Formula, Space group, Functional, Enthalpy of formation [eV/atom]
RuCoCuAl, "F-43m, no. 216", DFT-PBE, -0.08
Nb5V2C3N4, "Imm2, no. 44", DFT-PBEsol, -0.92
Hg5S3Se2, "Cm, no. 8", DFT-PBEsol, -0.20
LiPbSi, P63/mmc, AM05, 0.11